Computed values

Calculations on the (110) HfLa$_4$As$_5$ surface (space group I4) (13.3 Å thick film) with r²SCAN yield an average nearest-neighbour interatomic distance of 2.859 Å, a height difference between the highest and lowest nuclei in the film of 11.70 Å and a minimum interatomic distance of 2.714 Å. Calculations on the P$_\text{N}$ defect in Z-phase CrNbN (1 in every 8 substituted) with PBEsol+DMFT yield a largest screened d-shell local moment in the paramagnetic phase of 0.158 μB and a largest unscreened (instantaneous) d-shell local moment of 1.957 μB. Calculations on the V$_\text{O}$ (q = 0) defect in Sc$_5$O$_2$ (space group P$\bar{1}$) (28-atom simulation cell) with r²SCAN yield a DOS within ~0.4 eV of E$_F$ of 1.043 states/eV per atom. Calculations on the V$_\text{Sb}$ (q = 0) defect (8-fold site) in Ba$_7$Sb$_4$O (space group C2/m) (36-atom cell, chemical potentials of the pure elements) with PET-OMat-S (machine-learned potential) yield a formation energy of 3.20 eV. With GGA-PBEsol, we obtain for the V$_\text{Zn}$ (q = 0) defect in AlZnFe$_2$ (space group P4/mmm) (32-atom simulation cell) a DOS within ~0.4 eV of E$_F$ of 0.724 states/eV per atom, a spin polarisation in the vicinity of the Fermi level of -52.40 % and a maximum local spin moment of 2.165 μB. Calculations on the (10$\bar{1}$0) Zn$_2$Cd$_3$MgS$_6$ surface (space group P31m) (12.0 Å thick film) with HSE12 yield a CBM depth below vacuum of 3.55 eV. With r2SCAN+D3(BJ)-ATM, we obtain for the V$_\text{Al}$ (q = 0) defect (12-fold site) in Al$_4$Cu$_2$Rh (space group Cmmm) (42-atom simulation cell) a DOS within ~0.4 eV of E$_F$ of 0.247 states/eV per atom. With GGA-PBEsol, we obtain for Zr$_3$CaN$_4$ (space group P6$_3$/mmc) a DOS within ~0.4 eV of E$_F$ of 0.253 states/eV per atom. Calculations on the (100) rutile lead dioxide surface (10.0 Å thick film) with r²SCAN yield an ionization potential (IP) of 7.94 eV. With HSE, we obtain for ordered Ba$_{0.5}$Sr$_{0.5}$Fe$_2$Se$_4$ (space group P4/m, No. 83) (remark: not the ground state) a calculated band gap E$_g$ of 0.00 eV. Calculations on the (0001) Ga$_8$Ni$_6$Mg surface (space group R$\bar{3}$) (9.6 Å thick film) with r2SCAN-L yield a DOS within ~0.2 eV of E$_F$ of 0.326 states/eV per atom. Calculations on HgAg$_2$SiS$_3$Se (space group Cm) with HLE16 yield a calculated largest spacing between adjacent energy levels near the Fermi level of 1.320 eV and a calculated occupied-unoccupied gap of 1.320 eV. With DFT-LDA, we obtain for the (010) SnCa$_2$Te$_3$ surface (space group Immm) (9.5 Å thick film) (remark: doubtful: it includes the strain energy of another functional's geometry) an E$_{surf}$ of 0.43 J/m². Calculations on the N$_\text{O}$ defect in ZrCaTeO$_6$ (space group P312) (1 in every 18 substituted) with vdW-DF2 yield a calculated largest spacing between adjacent energy levels near the Fermi level of 1.133 eV and a calculated occupied-unoccupied gap of 1.133 eV. Calculations on chalcopyrite silver indium sulfide (space group I$\bar{4}$2d) with revTPSS yield a calculated band gap E$_g$ of 0.51 eV. Experiment gives AgInS2 (I-42d) a band gap of 1.87 eV (chalcopyrite, 300 K). Calculations on RbNiInCl6 (space group P312) with HSE yield a calculated band gap E$_g$ of 4.63 eV. Calculations on the Ge$_\text{In}$ defect in Al$_3$InB$_2$P$_6$ (space group P1) (1 in every 4 substituted) with r²SCAN yield a calculated largest spacing between adjacent energy levels near the Fermi level of 0.955 eV and a calculated occupied-unoccupied gap of 0.000 eV. With MS1, we obtain for the V$_\text{Zn}$ (q = 0) defect in ZnPd$_6$Nb (space group P4/mmm) (32-atom cell, chemical potentials of the pure elements) (remark: doubtful: it includes the strain energy of another functional's geometry) a formation energy of 2.73 eV. Calculations on the hexagonal Br3CsMg (10-10) surface (space group P63/mmc) (film thickness 13.1 Å) with r²SCAN yield an ionization potential (IP) of 6.05 eV. With PET-OMAD-S (machine-learned potential), we obtain for La$_8$Cd$_5$MgGe$_2$ (space group I4/mmm) a cell volume per atom of 27.9 Å³/atom. With HSE, we obtain for Ba2CuO3 (space group Immm) (remark: doubtful: it includes the strain energy of another functional's geometry) a heat of formation of -1.95 eV atom⁻¹. Calculations on a slab model of the (100) surface of AlCo$_2$Ti (thickness t ≈ 9 Å (ordered-cell indices), Mg substitution at the outermost Al sites) with GGA-PBEsol yield an average nearest-neighbour interatomic distance of 2.413 Å, a vertical distance between the top and bottom atoms of 8.779 Å and a first-neighbor distance from a substitutional site to the film's host atoms of 2.714 Å. With HLE16, we obtain for the Se$_\text{O}$ defect in Bi$_2$SrO$_6$ (space group P$\bar{3}$1m) (1 in every 18 substituted) a calculated largest spacing between adjacent energy levels near the Fermi level of 0.731 eV and a calculated occupied-unoccupied gap of 0.731 eV. Measurements on undoped Bi2SrO6 (P-31m) find an optical gap of 2.0 eV (diffuse reflectance). Calculations on Ga$_2$GeTe (space group I$\bar{4}$2d) with vdW-DF2 (remark: doubtful: it includes the strain energy of another functional's geometry) yield a heat of formation of -0.17 eV atom⁻¹.